Fe5Pt4Au [P4/nmm] by DFT-r2SCAN -> E_form -0.26 eV atom⁻¹
Dy3Ni6Al2 [Im-3m] by DFT-r2SCAN -> E_form -0.56 eV atom⁻¹
orthorhombic K3Mn2H2Cl5 [Immm] by r2SCANh -> volume per atom 21.8 Å³ per atom
tetragonal CdSiTe3 [P4_2/mnm] by r2SCAN+rVV10 -> crystal density 5.00 g/cm^3, formation energy with respect to competing phases 28 meV per atom, atomization energy per atom 2.94 eV atom⁻¹